[r²SCAN] Ti2Al (I4/mmm), neutral Al vacancy, 27-atom cell: density of states N(E) averaged over approximately EF ± 0.4 eV = 0.732 states/eV per atom